DFT results

amorphous ternary Sn-Zn-O oxide, Sn:Zn = 1:2 by atom count by r2SCAN meta-GGA (remark: a learned potential made the glass; not checked against measurements; sensitive to soft modes) => ionic part of the static dielectric constant 10.8
amorphous In-Ga-Sn-Zn oxide (In:Ga:Sn:Zn = 2:1:1:2) by r2SCAN meta-GGA (remark: a learned potential made the glass; not checked against measurements; sensitive to soft modes) => ionic part of the static dielectric constant 11.1
amorphous InGaZnO4 of low density (4.75 g/cm³) by r2SCAN meta-GGA (remark: a learned potential made the glass; sensitive to soft modes) => ionic part of the static dielectric constant 5.0
amorphous In-W oxide (In:W = 14:1) by r2SCAN meta-GGA (remark: a learned potential made the glass; not checked against measurements; sensitive to soft modes) => ionic part of the static dielectric constant 14.1
a-InAlZnO_x (In:Al:Zn = 3:1:2) by r2SCAN meta-GGA (remark: a learned potential made the glass; not checked against measurements; sensitive to soft modes) => ionic part of the static dielectric constant 10.2
amorphous ternary In-Hf-O oxide, In:Hf = 5:1 by atom count by r2SCAN meta-GGA (remark: a learned potential made the glass; not checked against measurements; sensitive to soft modes) => ionic part of the static dielectric constant 14.0
amorphous SnO2 by r2SCAN meta-GGA (remark: a learned potential made the glass; not checked against measurements; sensitive to soft modes) => ionic part of the static dielectric constant 9.5
amorphous In-Ga-Zn oxide (In:Ga:Zn = 4:1:1) by r2SCAN meta-GGA (remark: a learned potential made the glass; sensitive to soft modes) => ionic part of the static dielectric constant 10.1
amorphous In-Ga-Zn oxide (In:Ga:Zn = 10:1:1) by r2SCAN meta-GGA (remark: a learned potential made the glass; sensitive to soft modes) => ionic part of the static dielectric constant 10.6
amorphous In-Sn-Zn oxide (In:Sn:Zn = 4:1:1) by r2SCAN meta-GGA (remark: a learned potential made the glass; not checked against measurements; sensitive to soft modes) => ionic part of the static dielectric constant 11.4